DFT results

1. (11-20)-oriented Al4PAs2Sb surface [R3m, #160], 8.2 Å thin film: SevenNet-0 (machine-learned potential) surface energy σ 0.53 J/m2
2. (110)-oriented Li2IrGa surface [F-43m, #216], 4.2 Å thin film: PBEsol surface energy σ 1.07 J/m2
3. (001)-oriented IrCoSi2 surface [P21, #4], 13.7 Å thin film: PBEsol surface energy σ 1.82 J/m2
4. (11-20)-oriented NiMoP2 surface [P63/mmc, #194], 5.0 Å thin film: r²SCAN (remark: doubtful: it includes the strain energy of another functional's geometry) surface energy σ 2.01 J/m2
5. 3R-CaSi2 [R-3m], (11-20) surface, 5.7 Å film: WC (remark: doubtful: it includes the strain energy of another functional's geometry) surface energy σ 1.07 J/m2
6. (001)-oriented Sc2TaNbO8 surface [Immm, #71], 6.8 Å thin film: r²SCAN surface energy σ 0.51 J/m2
7. (100)-oriented MnP-type CrP surface [Pnma, #62], 7.9 Å thin film: PBEsol (remark: doubtful) surface energy σ 2.89 J/m2
8. (001)-oriented α-SrSi2 surface, 4.9 Å thin film: PBE surface energy σ 0.80 J/m2
9. (0001)-oriented hexagonal close-packed Ru surface, 8.6 Å thin film: r²SCAN (remark: doubtful: it includes the strain energy of another functional's geometry) surface energy σ 2.81 J/m2
10. (010)-oriented ordered Ge0.5Si0.5O2 surface [Cmmm, #65], 12.4 Å thin film: rev-vdW-DF2 (remark: doubtful: it includes the strain energy of another functional's geometry) surface energy σ 1.29 J/m2
11. (001)-oriented C54 TiSi2 surface, 10.7 Å thin film: LDA (remark: doubtful: it includes the strain energy of another functional's geometry) surface energy σ 2.27 J/m2
12. (11-20)-oriented ordered ZnS0.25Se0.75 surface [R3m, #160], 9.8 Å thin film: r²SCAN (remark: doubtful: it includes the strain energy of another functional's geometry) surface energy σ 0.44 J/m2